First-principles data

* Mg2AuZn3 (R-3m): DFT (r2SCAN) mean atomic volume 17 Å^3/atom
* Sc4GeC2S (P-6m2): DFT (r2SCAN) 400–700 nm absorption cross section per volume of a sphere in water in the small-particle limit 17 μm²/μm³, 700–1350 nm absorption cross section per volume of a sphere in water in the small-particle limit 4.1 μm²/μm³
* HfNi15Al4 (P4/mmm): DFT (r2SCAN) average Bader charge of Hf 1.58 e, average Bader charge of Ni -0.64 e, average Bader charge of Al 2.02 e
* Na6TlSb4 (C2/c): r2SCAN+rVV10 ΔE_f -0.4 eV/atom
* TiMnNiAl (F-43m): DFT (r2SCAN) DOS(E_F) 0.039 per eV per atom
* Be2CoF6 (C2/c): r2SCAN+U ΔE_f -3.1 eV/atom
* Fe3Ni2Rh (Cmmm): DFT (r2SCAN) DOS(E_F) 0.85 per eV per atom
* NaZn(CO3)(OH) (Pc): DFT (r2SCAN) electron m* at 30° relative to [10−1] 0.48 mₑ, m_e* along b 0.54 mₑ, electron m* at 20° relative to [101] 0.58 mₑ
* C28H24N8O10Zn (P-1): r2SCAN+rVV10 effective electron mass along a direction 11° from [010] 3.3 mₑ, electron m* at 9° relative to [1−11] 26 mₑ, electron m* at 18° relative to [10−1] 49 mₑ
* LaMg3In2 (C2/m): DFT (r2SCAN) average QTAIM atomic volume of La 26.6 Å³, average QTAIM atomic volume of Mg 10.6 Å³, average QTAIM atomic volume of In 47.8 Å³
* Zr2Rh3Ir3 (Pmmm): DFT (r2SCAN) real part ε_1 of the complex permittivity for 633 nm light -2.0, ε″(633 nm) 23
* CaTiTeO6 (P-31c): DFT (r2SCAN) ΔE_f -2.4 eV/atom
* SrCo(PO4)2 (P-1): r2SCAN+U average Bader charge of Sr 1.73 e, average Bader charge of Co 1.77 e, average Bader charge of P 3.86 e, average Bader charge of O -1.40 e
* Sc4HfN4 (R-3m): DFT (r2SCAN) shear modulus of elasticity 95.7 GPa, modulus of elasticity in tension 240 GPa, lateral contraction ratio ν 0.26, mass per unit volume 5.91 g/cc, bulk modulus (K) 163 GPa, universal anisotropy index A^U 1.3
* Ti2VB4 (Immm): DFT (r2SCAN) ΔE_f -0.9 eV/atom
* FeNbO4 (I-4m2): r2SCAN+U convex hull distance ΔE_hull 43 meV atom⁻¹, mass per unit volume 4.76 g/cc